Calculated properties

Task: estimate the r2SCAN+rVV10 with HSE06 band edges result for a Mo interstitial defect (Mo_{i}) in orthorhombic Sb2S3 (dopant-favourable growth limit, μ_Mo − μ_Mo(elemental) = -1.92 eV) (remark: a lower state may be missing; not checked against measurements).
Answer: formation energy E_f of the defect with charge -2 for a Fermi level at the top of the valence band 6.03 eV, formation energy E_f of the defect with charge -3 for a Fermi level at the top of the valence band 7.52 eV, formation energy E_f of the defect with charge -4 for a Fermi level at the top of the valence band 9.27 eV and formation energy with the Fermi level at midgap 2.50 eV

Q: What does r2SCAN+rVV10 with HSE06 band edges give for a F dopant on a Se site (F_{Se}) in antimonselite (Sb2Se3) (Wyckoff position 4c, coordinated by 3 Sb at an average distance of 2.87 Å, most favourable growth conditions, Δμ_F = -3.35 eV and Δμ_Se = -0.48 eV relative to the elemental phases) (remark: not checked against measurements)?
A: The formation energy E_f of the defect with charge +1 for a Fermi level at the top of the valence band is -0.17 eV, the formation energy E_f of the defect with charge 0 for a Fermi level at the top of the valence band is 0.96 eV, the formation energy E_f of the defect with charge -1 for a Fermi level at the top of the valence band is 1.94 eV and the formation energy with the Fermi level at midgap is 0.53 eV.